Simulation summary

WRu3 (space group Pm-3m); SCAN; average DOS within approximately ±0.2 eV of the Fermi level 0.813 states/eV per atom; mean Fermi speed 5.231 10⁵ m/s
3R-niobium disulphide, +1.5% shear strain between [11-20] and [0001]; LDA; average DOS within approximately ±0.2 eV of the Fermi level 0.940 states/eV per atom; mean Fermi speed 2.291 10⁵ m/s
HfW$_{3}$ (space group No. 123), on the lattice of HfNb3; optB88-vdW; average DOS within approximately ±0.2 eV of the Fermi level 0.987 states/eV per atom; mean Fermi speed 4.894 10⁵ m/s
FrAgF5 (space group C2/m), +1% biaxial strain in the (010) plane; HSE06; average DOS within approximately ±0.2 eV of the Fermi level 0.060 states/eV per atom
ordered Zr$_{0.5}$Ti$_{0.5}$As (space group No. 164); r2SCAN+D3(BJ); average DOS within approximately ±0.2 eV of the Fermi level 0.668 states/eV per atom
BaIn$_{2}$AgZn (space group No. 107); LDA; average DOS within approximately ±0.2 eV of the Fermi level 0.546 states/eV per atom
TiRhPdAg (space group No. 47); optPBE-vdW; average DOS within approximately ±0.2 eV of the Fermi level 0.404 states/eV per atom; mean Fermi speed 2.689 10⁵ m/s
ScNiGa$_{5}$ (space group No. 123); LDA; average DOS within approximately ±0.2 eV of the Fermi level 0.341 states/eV per atom
NiAuPb$_{2}$ (space group No. 164); r2SCAN+rVV10; average DOS within approximately ±0.2 eV of the Fermi level 0.556 states/eV per atom; mean Fermi speed 6.935 10⁵ m/s
HfIrCuAl (space group No. 216); r2SCAN; average DOS within approximately ±0.2 eV of the Fermi level 0.567 states/eV per atom; mean Fermi speed 4.399 10⁵ m/s; intraband plasma frequency ω$_{p}$ (isotropic average) 4.605 eV; direction-averaged ρλ 11.26 10⁻¹⁶ Ω m²
FeB2 (space group R-3m); r2SCAN; average DOS within approximately ±0.2 eV of the Fermi level 0.550 states/eV per atom
B20 nickel monosilicide (space group No. 198); LDA; average DOS within approximately ±0.2 eV of the Fermi level 0.331 states/eV per atom
TiFeCoGa (space group No. 216), on the lattice of TiFeCoAl; LDA; average DOS within approximately ±0.2 eV of the Fermi level 0.179 states/eV per atom; mean Fermi speed 2.423 10⁵ m/s; largest atomic spin magnetic moment 0.000 μB
ordered AgSi$_{0.5}$Sn$_{0.5}$ (space group No. 123); SCAN+rVV10; average DOS within approximately ±0.2 eV of the Fermi level 0.327 states/eV per atom
TaAu (space group No. 59); HSE03; average DOS within approximately ±0.2 eV of the Fermi level 0.409 states/eV per atom; mean Fermi speed 5.018 10⁵ m/s
CsCl-type rhodium aluminide; AM05+SOC; average DOS within approximately ±0.2 eV of the Fermi level 0.298 states/eV per atom; mean Fermi speed 5.369 10⁵ m/s
MgLaPtAu (space group No. 160); revTPSS; average DOS within approximately ±0.2 eV of the Fermi level 0.456 states/eV per atom; mean Fermi speed 5.873 10⁵ m/s
Au3AsTe4 (space group I-42m); r2SCAN+D4; average DOS within approximately ±0.2 eV of the Fermi level 0.392 states/eV per atom
Al$_{4}$BSb$_{5}$ (space group No. 160); SCAN+rVV10; average DOS within approximately ±0.2 eV of the Fermi level 0.033 states/eV per atom
Mg$_{2}$TiAl (space group No. 123), on the lattice of Mg2TiSn; LDA; average DOS within approximately ±0.2 eV of the Fermi level 0.571 states/eV per atom; mean Fermi speed 3.768 10⁵ m/s
Ta$_{4}$Mo (space group No. 166); TPSS; average DOS within approximately ±0.2 eV of the Fermi level 1.049 states/eV per atom
Ru$_{2}$Ga$_{3}$ (space group No. 139); HSE06 (remark: doubtful); average DOS within approximately ±0.2 eV of the Fermi level 0.262 states/eV per atom
MgYAlPb$_{2}$ (space group No. 156); LDA; average DOS within approximately ±0.2 eV of the Fermi level 0.204 states/eV per atom; isotropic shear modulus μ (Hill approximation) 27.71 GPa; Young's modulus E in the Hill approximation 71.45 GPa; elastic modulus C$_{11}$ 94.64 GPa; elastic modulus C$_{12}$ 40.00 GPa; elastic modulus C$_{13}$ 37.19 GPa
SnGe7C2 (space group I-4m2); vdW-DF-cx; average DOS within approximately ±0.2 eV of the Fermi level 0.181 states/eV per atom
Zr$_{2}$NbRh (space group No. 123); SCAN; average DOS within approximately ±0.2 eV of the Fermi level 0.976 states/eV per atom; mean Fermi speed 3.623 10⁵ m/s
titanium diantimonide (space group No. 129); LDA; average DOS within approximately ±0.2 eV of the Fermi level 0.534 states/eV per atom
Ag$_{2}$SnSb (space group No. 225); r2SCAN; average DOS within approximately ±0.2 eV of the Fermi level 0.312 states/eV per atom; mean Fermi speed 11.89 10⁵ m/s
ruthenium(IV) oxide (space group No. 136), +3% biaxial strain in the (110) plane, other dimensions held; PBEsol; average DOS within approximately ±0.2 eV of the Fermi level 0.629 states/eV per atom; intraband plasma frequency ω$_{p}$ (isotropic average) 3.374 eV; direction-averaged ρλ 12.64 10⁻¹⁶ Ω m²; strain energy 40.48 meV per atom; half-trace of the in-plane stress tensor (compression negative) 19.45 GPa [experiment: unstrained RuO2 (P42/mnm): plasma energy = 5.22 eV (Drude term of Drude-Lorentz fit, bulk)]
BaNiPF (space group No. 129), +1.6% biaxial strain in the (001) plane; r2SCAN+SOC; average DOS within approximately ±0.2 eV of the Fermi level 0.371 states/eV per atom; strain energy 2.521 meV per atom; half-trace of the in-plane stress tensor (compression negative) 1.545 GPa
Au$_{2}$CuSn (space group No. 160), -1.5% biaxial strain in the (10-10) plane, other dimensions held; SG4; average DOS within approximately ±0.2 eV of the Fermi level 0.343 states/eV per atom; mean Fermi speed 9.727 10⁵ m/s; strain energy 6.939 meV per atom; half-trace of the in-plane stress tensor (compression negative) -3.782 GPa
fluorite-type PtSn$_{2}$, -2.4% biaxial strain in the (110) plane; r2SCAN; average DOS within approximately ±0.2 eV of the Fermi level 0.314 states/eV per atom; mean Fermi speed 8.942 10⁵ m/s; strain energy 9.330 meV per atom; half-trace of the in-plane stress tensor (compression negative) -2.886 GPa
CaTaP$_{2}$ (space group No. 166); LDA; average DOS within approximately ±0.2 eV of the Fermi level 0.529 states/eV per atom; mean Fermi speed 4.274 10⁵ m/s